Simulation summary

With ωB97M-V//ωB97X-D3(BJ), we obtain for the gas-phase dissociation CF3SF5⁺ (in loosely held pieces) → SF4CF3⁺ (as loosely held pieces) + F (parent molecule: trifluoromethylsulfur pentafluoride) (remark: not checked against measurements) a dissociation energy D_0 of 0.62 eV.

With ωB97M-V//ωB97X-D3(BJ), we obtain for the gas-phase dissociation InMe(NH3)⁻ (in loosely held pieces) → InMe⁻ + NH3 (remark: not checked against measurements; the ion is at best metastable; a dipole-bound anion wouldn't show in this basis) a dissociation energy D_0 of 0.13 eV.